DFT results

According to rev-vdW-DF2//r2SCAN+rVV10, the reaction Zn(C2H5)* + F* + C2H6(g) → Zn(C2H5)2* + HF(g) at a top Zn atom (originally bonded to 5 F) on (110) ZnF₂ (in-plane supercell area: 1.65 nm2) (remark: not checked against measurements; a state may be metastable) has a ΔE_uptake of the ligand of 2.56 eV.
According to HSE06-D3(BJ)//r2SCAN+rVV10, the reaction Hf(HCOO)* + F* + HCOOH(g) → Hf(HCOO)2* + HF(g) at a top Hf atom (originally bonded to 5 F and 1 O) on amorphous-phase HfO₂, θ(F) = 6.7 nm⁻² (in-plane supercell area: 1.19 nm2) (remark: not checked against measurements; one patch of a glass that a learned potential made; the surface is metastable, as it has a lower form) has a ΔE_uptake of the ligand of -0.61 eV.
According to RPBE//r2SCAN+rVV10, the reaction Al* + en(g) → Al(en)* (en = ethylenediamine) at a top Al atom (originally bonded to 5 F) on α-AlF₃(011̄2), five-coordinated site (in-plane supercell area: 1.92 nm2) (remark: not checked against measurements) has a ΔE_uptake of the ligand of -1.82 eV.
At the r2SCAN+rVV10 level, the reaction Al(acnac)* + Hacnac(g) → Al(acnac)2* + H* (on O) (acnac = 4-iminopent-2-en-2-olate) at a top Al atom (originally bonded to 3 O) on pristine α-Al₂O₃(0001) (in-plane supercell area: 1.37 nm2) (remark: not checked against measurements; a state may be metastable; crowded by its periodic images) shows a ΔE_uptake of the ligand of -2.59 eV.